DFT-r2SCAN gives Ta2VC2Si (I4mm) (remark: without LO-TO splitting) a maximum zone-center phonon frequency (no LO-TO splitting) of 704 1/cm.
DFT-PBEsol gives ZrAu2Ga (I4/mmm) (remark: without LO-TO splitting) a maximum zone-center phonon frequency (no LO-TO splitting) of 175 1/cm.
DFT-PBEsol gives L12-ordered Cu3Ag an orientationally averaged unscreened plasma frequency of 8.234 eV, a directionally averaged resistivity–mean free path product of 7.845 10⁻¹⁶ Ω m², a Poisson's ratio from the Hill-averaged bulk and shear moduli of 0.348, a polycrystalline longitudinal sound velocity of 4.752 km/s, a vt (polycrystal) of 2.292 km/s and a θD from elastic constants of 328.7 K.
DFT (LDA) gives Cu2Si (No. 71) an E_form of 0.0 eV per atom.
r2SCAN+SOC predicts that V2Mo3 (No. 166) has an atomic volume of 15 Å^3/atom.
r2SCAN0 gives LiSr4B3N6 (No. 229) a computed band gap Eg of 4.2 eV.
DFT-HSE06 predicts that ordered AlSb0.25P0.75 (No. 4) (lattice fixed to that of Al4SbAs3) has a computed lowest direct bandgap of 1.009 eV.
DFT-HSE06 predicts that CuSn2GaO4 (No. 12) (uniaxial ε_[001] = +3%, ε⊥ = 0) has an average nearest-neighbor distance ⟨dNN⟩ of 1.972 Å, a shortest Ga–X distance (X in the first shell) of 1.914 Å and a maximum first-shell bond length around gallium of 2.112 Å.
optB88-vdW gives B2 LaCd a density of electronic states g(E) within roughly 0.2 eV on either side of the Fermi level of 1.351 states/eV per atom and an average Fermi velocity of 3.019 10⁵ m/s.
HSE12s predicts that SrFe2Sb2 (P-3m1) (remark: doubtful: it relaxed to a cell whose proportions differ from the given one's by over 8%) has a lowest ω_opt(Γ) (< 0 if imaginary) of -192.2 1/cm.
MACE-MPA-0 (machine-learned potential) gives LuYInGa (No. 99) (remark: doubtful: it relaxed to a cell whose proportions differ from the given one's by over 8%) a lowest ω_opt(Γ) (< 0 if imaginary) of 71.11 1/cm.
vdW-DF-cx gives SrRu2GaAs (No. 107) a density of electronic states g(E) within roughly 0.4 eV on either side of the Fermi level of 0.562 states/eV per atom.
DFT-r2SCAN gives Rb2CuBi (Cmcm) (remark: without LO-TO splitting) a maximum zone-center phonon frequency (no LO-TO splitting) of 217 1/cm.
DFT-r2SCAN predicts that PtZn3 (No. 123) has a ρ_calc of 11.31 g cm⁻³, an average nearest-neighbor distance ⟨dNN⟩ of 2.666 Å, a length of lattice vector a of 2.852 Å, a length of lattice vector c of 7.062 Å and an avg. NN distance at the Zn site (12 neighbors) of 2.744 Å.
DFT (LDA) predicts that ScPt2Al (No. 194) (lattice fixed to that of ScPt2Sn) has a density of electronic states g(E) within roughly 0.2 eV on either side of the Fermi level of 0.652 states/eV per atom.
DFT-PBEsol predicts that GaAl2P2Sb (No. 119) has a Hill shear modulus of 39.22 GPa, an E_VRH of 99.62 GPa, an elastic modulus C11 of 133.2 GPa, an elastic modulus C12 of 29.10 GPa and an elastic modulus C13 of 53.65 GPa.